Calculated properties

1. amorphous InGaZnO4, O atom (bonded to 3 In; 3.09 Å from the defect) at interstitial H (charge +1; as a hydroxyl; nearest metals Ga at 2.5 Å, Zn at 2.6 Å, Zn at 2.7 Å, In at 2.7 Å and Zn at 3.1 Å): r²SCAN (remark: not checked against measurements; a learned potential made the glass; without the cell's charged background, about 0.2 eV higher per unit of positive charge; with the core hole its sign may differ) O 1s binding energy shift in the initial-state approximation, relative to the O mean in the pristine film -0.28 eV, initial-state ΔBE(O 1s) vs. the same atom without the defect 0.00 eV